DFT results

compound; space group; theory; remark; E_form [eV/atom]
Cd₄TeSe₂S; P4̄2m, no. 111; DFT (r2SCAN); -; -0.7
Mg₃CuCl₈; P2/m, no. 10; PET-OMat-S (machine-learned potential); doubtful: it includes the strain energy of another functional's geometry; -1.7
Cs₂Pb₂Sn₂O₇; P3̄, no. 147; MACE-MPA-0 (machine-learned potential); -; -1.6
MgCdCr₄Se₈; F4̄3m, no. 216; MACE-MPA-0 (machine-learned potential); -; -0.6